GGA-PBEsol run on TaGa (Cmcm) finished: density of states within about 0.2 eV of the Fermi level = 0.227 states/eV per atom, mean Fermi velocity = 4.998 10⁵ m/s, Drude plasma energy (mean over directions) = 3.446 eV, resistivity times mean free path, ρλ (mean over directions) = 25.51 10⁻¹⁶ Ω m²
GGA-PBEsol run on HfNbGe2 (Imm2), on the lattice of HfMoGe2 finished: density of states within about 0.2 eV of the Fermi level = 0.896 states/eV per atom, mean Fermi velocity = 2.256 10⁵ m/s, Drude plasma energy (mean over directions) = 3.120 eV, resistivity times mean free path, ρλ (mean over directions) = 14.99 10⁻¹⁶ Ω m²
WC run on InScO (No. 166) finished: density of states within about 0.2 eV of the Fermi level = 0.360 states/eV per atom
HISS run on Y₄Si₂N (No. 139) finished: density of states within about 0.2 eV of the Fermi level = 0.629 states/eV per atom
LDA run on ZnNiAgLa (No. 160), lattice parameters set to LaRhNiZn values finished: density of states within about 0.2 eV of the Fermi level = 0.594 states/eV per atom, mean Fermi velocity = 4.311 10⁵ m/s
SCAN run on Zr2AgZn6 (P6/mmm) finished: density of states within about 0.2 eV of the Fermi level = 0.556 states/eV per atom
AM05 run on RbCd5 (P6/mmm) finished: density of states within about 0.2 eV of the Fermi level = 0.424 states/eV per atom
OFR2 run on Al₂AgAu₂La (No. 164), lattice parameters set to SrAu₂AgAl₂ values finished: density of states within about 0.2 eV of the Fermi level = 0.499 states/eV per atom
r2SCAN+SOC run on orthorhombic RuB₂, -1% biaxial strain parallel to (100) finished: density of states within about 0.2 eV of the Fermi level = 0.203 states/eV per atom, energy relative to the unstrained cell = 3.829 meV/atom, mean in-plane stress, positive in tension = -6.749 GPa
r²SCAN run on HfTi3N4 (I4/mmm) finished: density of states within about 0.2 eV of the Fermi level = 0.409 states/eV per atom
GGA-PBEsol run on Al₂Sc₆CN (No. 225), +1.2% [111] uniaxial strain finished: density of states within about 0.2 eV of the Fermi level = 0.333 states/eV per atom, energy relative to the unstrained cell = 1.589 meV/atom, uniaxial stress, positive in tension = 2.441 GPa
SOGGA run on Sc3Zr (Pm-3m) finished: density of states within about 0.2 eV of the Fermi level = 1.500 states/eV per atom